reaction Ni(Me-amd)* → Ni(CH3NC(CH3)NCH2)* + H* on Al-terminated Ni2Al3(10-11), Me-amd: N,N'-dimethylacetamidinate by harmonic transition-state theory on r²SCAN+rVV10//rev-vdW-DF2 (remark: the same calculation in rev-vdW-DF2 missed its lab check on barriers; the barrier may be too low, as DFT didn't follow the whole path) → log10 k$_f$(200 °C) in s⁻¹ 7.9, log10 k$_f$(300 °C) in s⁻¹ 8.8, log10 k$_f$(400 °C) in s⁻¹ 9.4, log10 of the backward rate constant in site⁻¹ s⁻¹ at 300 °C and unit coverages 5.8